First-principles data

## cubic BAs (F-43m), As on B's site next to interstitial H, in its lowest form at each charge
r²SCAN results
remark: not checked against measurements
V_rel (q = -1, E_F = VBM): 20.6 Å3
relaxation volume (charge state -1, electron reservoir at the CBM): 21.7 Å3
formation energy shift per percent of tensile biaxial (001) strain, q = -1, at E_F = E_V: -278 meV/%
minimum ∂E_form/∂ε over orientations, uniaxial tension along [110] with lateral relaxation, charge state -1, Fermi level at E_v: -142 meV/%
maximum strain derivative of the defect formation energy over orientations, uniaxial tension along [110], charge state -1, Fermi level at the VBM: -132 meV/%

## MgO (Fm-3m), pair made of a magnesium monovacancy and lithium on the magnesium site, lowest-energy structure taken separately for each charge
HSE06 results
remark: not checked against measurements
relaxation volume ΔV_rel of the 0 charge state: 4.6 Å3

## monoclinic HfO2, nitrogen interstitial, lowest-energy structure taken separately for each charge
DD-r2SCAN results
remark: not checked against measurements
V_rel (q = +3, E_F = VBM): 6.1 Å3
relaxation volume (charge state +3, electron reservoir at the CBM): 9.8 Å3
formation energy shift per percent of tensile biaxial (001) strain, q = +3, at E_F = E_V: -121 meV/%
strain derivative of the defect formation energy under uniaxial tension along [100], charge state +3, Fermi level at the VBM: 44 meV/%

## Al3Sc (Pm-3m), cobalt on the aluminum site
r²SCAN results
remark: it's magnetic in only some functionals
Ω_rel (supercell size: 216 sites): -5.6 Å3
distance from the point-defect atom to the closest aluminum atom: 2.79 Å
Bader charge of the Co defect atom: -1.00 e
m_loc(Co defect), sign relative to the total moment of the cell: 1.52 μB